DFT results

* wurtzite Al0.75Sc0.25N with Si on 6.25% of the cation sites and compensating vacancies on 2.08% of the cation sites, stress-free, one quasi-random Al32Sc12Si3N48 cell: r²SCAN+rVV10 (remark: not checked against measurements) unit-cell parameter a 3.212 Å, c 4.992 Å
* wurtzite GaN with Be on 12.5% of the cation sites and Ti on 12.5% of the cation sites, stress-free, one quasi-random Ga36Be6Ti6N48 cell: DFT-LDA (remark: not checked against measurements) unit-cell parameter a 3.128 Å, c 5.047 Å
* Y-doped wurtzite Ga0.75Sc0.25N with Y on 4.17% of cation sites, zero pressure, one Ga34Sc12Y2N48 SQS: r²SCAN (remark: not checked against measurements) unit-cell parameter a 3.302 Å, c 5.217 Å
* polar orthorhombic (Pca21) HfO2 with Gd on 12.5% of the cation sites and compensating vacancies on 3.12% of the O sites, (111) film at +2% biaxial strain, one quasi-random Hf28Gd4O62 cell: r²SCAN (remark: not checked against measurements; the polar phase is strongly distorted) unit-cell parameter a 5.303 Å, lattice constant b 5.151 Å, c 5.147 Å